{"formula": "Zn3S2Se", "sg": "Cc", "case": "(010) surface, 5.7 Å film", "xc": "PBE+D3", "remark": "doubtful: it includes the strain energy of another functional's geometry", "surface energy [J/m²]": 0.76}
{"formula": "LaAlO3", "sg": "I4/mcm", "case": "(100) surface, 10.8 Å film", "xc": "LDA", "remark": "doubtful: it includes the strain energy of another functional's geometry", "surface energy [J/m²]": 1.65}
{"formula": "In2GaSb3(100) surface", "sg": "I-4m2", "case": "4.6 Å slab", "xc": "PET-OMat-S (machine-learned potential)", "surface energy [J/m²]": 0.32}
{"formula": "CoNiCu(010) surface", "sg": "Imm2", "case": "8.8 Å slab", "xc": "MACE-MPA-0 (machine-learned potential)", "surface energy [J/m²]": 2.07}
{"formula": "PdNiGe2(010) surface", "sg": "P21/m", "case": "5.3 Å slab", "xc": "PBE", "surface energy [J/m²]": 1.14}
{"formula": "WC-type WN(11-20) surface", "case": "7.1 Å slab", "xc": "PBEsol", "surface energy [J/m²]": 2.14}
{"formula": "MnMoO4(001) surface", "sg": "P2/c", "case": "9.5 Å slab", "xc": "LDA", "remark": "not the ground state", "surface energy [J/m²]": 1.44}
{"formula": "TiSi2-type TiGe2(010) surface", "case": "10.7 Å slab", "xc": "vdW-DF2", "remark": "doubtful: it includes the strain energy of another functional's geometry", "surface energy [J/m²]": 0.67}
{"formula": "ScTaGaAl(110) surface", "sg": "Pmm2", "case": "7.1 Å slab", "xc": "PBE", "remark": "doubtful: it includes the strain energy of another functional's geometry", "surface energy [J/m²]": 1.40}
{"formula": "NiFe(001) surface", "sg": "Cccm", "case": "6.2 Å slab", "xc": "PBE", "surface energy [J/m²]": 2.26}
{"formula": "PtNiSi2(100) surface", "sg": "Pmn21", "case": "7.0 Å slab", "xc": "r2SCAN", "surface energy [J/m²]": 1.74}
{"formula": "MnBi(11-20) surface", "sg": "P63/mmc", "case": "4.3 Å slab", "xc": "MACE-MPA-0 (machine-learned potential)", "surface energy [J/m²]": 0.63}
{"formula": "AlB4As5(11-20) surface", "sg": "R3m", "case": "3.5 Å slab", "xc": "PBEsol", "surface energy [J/m²]": 0.84}
{"formula": "Cu3Sn(0001) surface", "sg": "P63/mmc", "case": "4.3 Å slab", "xc": "r2SCAN", "surface energy [J/m²]": 1.04}
{"formula": "Na3ScCl6", "sg": "P21/c", "case": "(010) surface, 14.4 Å film", "xc": "PBE", "surface energy [J/m²]": 0.25}
{"formula": "Zn5Se4Te(11-20) surface", "sg": "R3m", "case": "4.0 Å slab", "xc": "PBEsol", "remark": "doubtful: it includes the strain energy of another functional's geometry", "surface energy [J/m²]": 0.37}
{"formula": "Nb2WMo2(0001) surface", "sg": "R-3m", "case": "13.8 Å slab", "xc": "PBEsol", "surface energy [J/m²]": 3.56}
{"formula": "PbFCl(11-20) surface", "sg": "P63/mmc", "case": "4.3 Å slab", "xc": "PBE", "surface energy [J/m²]": 0.14}
{"formula": "C54 TiSi2", "sg": "Fddd", "case": "(001) surface, 10.6 Å film", "xc": "PET-OMat-S (machine-learned potential)", "surface energy [J/m²]": 1.70}
{"formula": "pyrite-type IrO2(110) surface", "case": "3.4 Å slab", "xc": "MACE-MPA-0 (machine-learned potential)", "surface energy [J/m²]": 1.48}
{"formula": "Ru3Rh(001) surface", "sg": "Cmcm", "case": "6.5 Å slab", "xc": "LDA", "remark": "doubtful: it includes the strain energy of another functional's geometry", "surface energy [J/m²]": 3.05}
{"formula": "FeAs2", "sg": "Pnnm", "case": "(100) surface, 7.9 Å film", "xc": "rev-vdW-DF2", "remark": "doubtful", "surface energy [J/m²]": 2.24}
{"formula": "MgZn3O4(100) surface", "sg": "Imm2", "case": "8.6 Å slab", "xc": "PBEsol", "surface energy [J/m²]": 1.19}
{"formula": "Cs2SnI6 double perovskite(111) surface", "case": "13.3 Å slab", "xc": "PBEsol", "surface energy [J/m²]": 0.06}